DFT results

Calculations on anti-bixbyite trizinc dinitride with r2SCAN yield a density of 6.49 g/cm³, an energy above competing phases of -23 meV/atom and a cohesive energy of 2.83 eV/atom. When it is measured, the density is 6.4 g/cm³ (cubic, calculated from crystal structure).

Calculations on Ce3SiI3 (I4132) with r2SCAN yield a density of 5.50 g/cm³, an energy above competing phases of -37 meV/atom, a cohesive energy of 4.26 eV/atom and a states at Fermi level of 0.60 per eV per atom.

Calculations on Sr7Au3 intermetallic (P63mc) with r2SCAN+rVV10 yield a density of 5.31 g/cm³, an energy above competing phases of 1 meV/atom, a cohesive energy of 3.01 eV/atom and a states at Fermi level of 0.70 per eV per atom.

With HSEsol, we obtain for RuGa15Bi8P8 (ruthenium gallium bismuth phosphide) (P1) a density of 6.51 g/cm³ and an energy above competing phases of 171 meV/atom.

With r2SCAN, we obtain for 1T-titanium(IV) telluride a density of 5.82 g/cm³, a cohesive energy of 3.90 eV/atom and a states at Fermi level of 0.385 per eV per atom. In the lab, it shows a density of 6.28 g/cm³ and a cohesive energy of 3.84 eV per atom (heats of formation).

Calculations on Cs4Cu3F10 (C2/m) with r2SCAN+U+rVV10 yield a density of 5.04 g/cm³ and an energy above competing phases of 2 meV/atom.

With r2SCAN+rVV10, we obtain for MgCdTe2 (magnesium cadmium telluride) (R3m) a density of 4.79 g/cm³, an energy above competing phases of 2 meV/atom and a cohesive energy of 2.81 eV/atom.

With r2SCAN+rVV10, we obtain for Ba2TeSe3 (Immm) a density of 5.33 g/cm³, a cohesive energy of 4.10 eV/atom and a states at Fermi level of 0.15 per eV per atom.

Calculations on TbNiAl intermetallic (P-62m) with r2SCAN yield a density of 7.53 g/cm³, an energy above competing phases of 6 meV/atom and a states at Fermi level of 0.73 per eV per atom.

With r2SCAN+rVV10, we obtain for NiZr2Te4 (Cm) a density of 6.83 g/cm³, an energy above competing phases of 27 meV/atom, a cohesive energy of 4.70 eV/atom and a states at Fermi level of 0.14 per eV per atom.

Calculations on Hg3ZnS4 (mercury zinc sulfide) (P-43m) with r2SCAN+rVV10 yield a density of 6.92 g/cm³, an energy above competing phases of 42 meV/atom and a cohesive energy of 2.39 eV/atom.

Calculations on SmRh3 (Pm-3m) with r2SCAN yield a density of 11.42 g/cm³, an energy above competing phases of 146 meV/atom and a states at Fermi level of 0.84 per eV per atom.

Calculations on KAgSn3 intermetallic (I4mm) with r2SCAN+rVV10 yield a density of 5.94 g/cm³, an energy above competing phases of 0 meV/atom, a cohesive energy of 3.07 eV/atom and a states at Fermi level of 0.32 per eV per atom.

Calculations on Ni3Ga7 (Im-3m) with r2SCAN yield a density of 7.54 g/cm³, an energy above competing phases of 30 meV/atom, a cohesive energy of 3.69 eV/atom and a states at Fermi level of 0.21 per eV per atom.

With r2SCAN, we obtain for ScOsSi (Pnma) a density of 9.08 g/cm³, an energy above competing phases of 55 meV/atom, a cohesive energy of 6.43 eV/atom and a states at Fermi level of 0.85 per eV per atom.

Calculations on ScTa3N4 (scandium tantalum nitride) (Pm-3m) with r2SCAN yield a density of 12.54 g/cm³, a cohesive energy of 7.21 eV/atom and a states at Fermi level of 0.376 per eV per atom.